HISS predicts that B on Si's site with added H near the interface of pseudomorphic Si0.75Ge0.25 on Si(001) (distance from interface 1 into the Si$_{0.75}$Ge$_{0.25}$: 3.4 Å) (remark: one site in one model; not checked against measurements) has an energy released on binding a free H atom when E$_{F}$ lies at the top of the Si$_{0.75}$Ge$_{0.25}$ valence band of 2.28 eV, a hydrogen binding energy referenced to the isolated atom (Fermi energy at the center of the Si$_{0.75}$Ge$_{0.25}$ bandgap, positive if favorable) of 1.70 eV and a binding energy relative to an isolated H atom with the Fermi level at the conduction band minimum of Si$_{0.75}$Ge$_{0.25}$ (positive = bound) of 1.11 eV.
HSE06 hybrid DFT gives a •N≡Si2Ga dangling bond with an added H, near the interface of Si$_{3}$N$_{4}$ on polar-face GaN (interface 1 between GaN (Ga face, (0001)) and amorphous Si$_{3}$N$_{4}$, 1.3 Å into the Si$_{3}$N$_{4}$) (remark: one site in one model; a lower structure may be missing; not checked against measurements) a hydrogen binding energy referenced to the isolated atom (Fermi energy at the center of the GaN bandgap, positive if favorable) of 3.96 eV and a binding energy relative to an isolated H atom with the Fermi level at the conduction band minimum of GaN (positive = bound) of 2.35 eV.
HISS predicts that near-interface N_O with added H in a-SiO$_{2}$/a-InGaZnO$_{4}$ (model 2) (z = 3.5 Å into amorphous InGaZnO$_{4}$, with z = 0 at interface 2) (remark: one site in one model; includes a wider rearrangement of the stack; the passivant doesn't stay bonded at the defect; its depth differs with its charge; not checked against measurements) has a H binding energy at fixed charge state q = +3 (free-atom reference, positive = bound) of 3.45 eV.
r2SCAN meta-GGA gives an O vacancy with added H near the interface of monoclinic HfO$_{2}$(001) on amorphous SiO$_{2}$ (z = 0.6 Å into amorphous SiO$_{2}$, with z = 0 at interface 1) (remark: one site in one model; the passivant doesn't stay bonded at the defect; a nearby site is lower; a lower state of another sort isn't counted; includes a wider rearrangement of the stack; not checked against measurements) a binding energy (positive if bound) relative to a free H atom (Fermi level at the VBM of monoclinic HfO2) of 4.01 eV.
HISS gives a C dangling bond with three Si neighbors and an added H atom near the polar 4H-SiC/SiO$_{2}$ interface in model 2 (0.9 Å deep in 4H-SiC, interface 2, C-face (000-1) 4H-SiC/SiO$_{2}$) (remark: one site in one model; a lower structure may be missing; the same calculation in HSE06 missed its lab check) a H binding energy at fixed charge state q = 0 (free-atom reference, positive = bound) of 4.54 eV, a binding energy of H relative to the gas-phase atom (Fermi energy at the valence-band maximum of 4H-SiC, positive if favourable) of 4.54 eV, a H binding energy E$_{b}$ (free-atom reference, positive if bound, E$_{F}$ at 4H-SiC midgap) of 4.54 eV and a binding energy relative to an isolated H atom with the Fermi level at the conduction band minimum of 4H-SiC (positive = bound) of 3.07 eV.
HISS predicts that C on Ga's site with added H near the interface of Al2O3 on cation-terminated In0.5Ga0.5As(001) (2.9 Å inside In$_{0.5}$Ga$_{0.5}$As from interface 1, the cation-terminated top In$_{0.5}$Ga$_{0.5}$As (001) surface capped by Al$_{2}$O$_{3}$) (remark: one site in one model; the defect moves or rebonds away from this site; not checked against measurements) has a H binding energy at fixed charge state q = +2 (free-atom reference, positive = bound) of 3.67 eV.
HISS predicts that a missing O atom with added H near the Al$_{2}$O$_{3}$-on-As-terminated-GaAs(001) interface (a-Al$_{2}$O$_{3}$ region, 1.8 Å from interface 1 (top face of As-terminated GaAs(001) facing Al$_{2}$O$_{3}$)) (remark: one site in one model; not checked against measurements) has a H binding energy at fixed charge state q = -1 (free-atom reference, positive = bound) of 3.23 eV, an energy released on binding a free H atom when E$_{F}$ lies at the top of the GaAs valence band of 2.62 eV, a hydrogen binding energy referenced to the isolated atom (Fermi energy at the center of the GaAs bandgap, positive if favorable) of 2.36 eV and a binding energy relative to an isolated H atom with the Fermi level at the conduction band minimum of GaAs (positive = bound) of 3.17 eV.
r2SCAN meta-GGA gives V_O + H near the interface of a-Al$_{2}$O$_{3}$ on a-In$_{3}$GaZn$_{2}$O$_{8}$ (z = 5.2 Å into amorphous Al$_{2}$O$_{3}$, with z = 0 at interface 1) (remark: one site in one model; the defect moves or rebonds away from this site; a lower state of another sort isn't counted; a lower structure may be missing; the passivant doesn't stay bonded at the defect; includes a wider rearrangement of the stack; not checked against measurements) a dissociation energy for release of a free H atom, E$_{F}$ at midgap of a-In$_{3}$GaZn$_{2}$O$_{8}$ of 3.97 eV and an energy released on binding a free H atom, with the Fermi level at the conduction-band minimum of amorphous In$_{3}$GaZn$_{2}$O$_{8}$ of 3.38 eV.
HISS gives V_N with H added near the fully strained Al$_{0.25}$Ga$_{0.75}$N/GaN(0001) interface (1.0 Å into the Al0.25Ga0.75N from interface 1, the Ga face, (0001), of GaN against Al0.25Ga0.75N) (remark: one site in one model; the passivant doesn't stay bonded at the defect; its depth differs with its charge; not checked against measurements) a H binding energy at fixed charge state q = +3 (free-atom reference, positive = bound) of 1.75 eV and an energy released on binding a free H atom when E$_{F}$ lies at the top of the GaN valence band of 2.80 eV.
HSE06 hybrid DFT predicts that the oxygen vacancy with an added hydrogen atom near the interface of orthorhombic Hf$_{0.5}$Zr$_{0.5}$O$_{2}$(100) deposited on amorphous SiO$_{2}$ (in orthorhombic Hf$_{0.5}$Zr$_{0.5}$O$_{2}$, 5.9 Å from interface 1) (remark: one site in one model; not checked against measurements) has a H binding energy at fixed charge state q = +1 (free-atom reference, positive = bound) of 3.66 eV, a H binding energy at fixed charge state q = 0 (free-atom reference, positive = bound) of 2.85 eV, a H binding energy at fixed charge state q = -1 (free-atom reference, positive = bound) of 3.06 eV, a binding energy (positive if bound) relative to a free H atom (Fermi level at mid-gap of orthorhombic Hf0.5Zr0.5O2) of 2.81 eV and a binding energy (positive if bound) relative to a free H atom (Fermi level at the CBM of orthorhombic Hf0.5Zr0.5O2) of 2.63 eV.
HSE06 hybrid DFT gives an H-containing Si vacancy near the interface of HfO$_{2}$ on (001) Si (3.1 Å below the upper HfO$_{2}$/Si(001) interface (interface 1), in the Si) (remark: one site in one model; includes a wider rearrangement of the stack; the carrier is trapped on other atoms nearby; the passivant doesn't stay bonded at the defect; the defect moves or rebonds away from this site; its depth differs with its charge; not checked against measurements) a H binding energy at fixed charge state q = +1 (free-atom reference, positive = bound) of 2.75 eV.
HSE06 hybrid DFT gives the V_Ga-H complex near the interface of Al2O3 on GaN(0001) (0.8 Å into the GaN from interface 1, the Ga face, (0001), of GaN against Al2O3) (remark: one site in one model; not checked against measurements) a H binding energy at fixed charge state q = -1 (free-atom reference, positive = bound) of 4.95 eV.